Computed values

According to DD-RSH-CAM, Pt on Bi's site in BiSbTe3 (space group P2/m) (an ordered alloy) (remark: this method missed its lab check) has a most positive stable charge state of 1 e and a minimum stable charge state of -1 e.
At the DD-RSH-CAM level, the point defect Sr_Ga in α-Ga2O3 (remark: the carriers may be the host's own; a charge may not be stable; a further charge may be stable; this method missed its lab check) shows a most positive stable charge state of 3 e.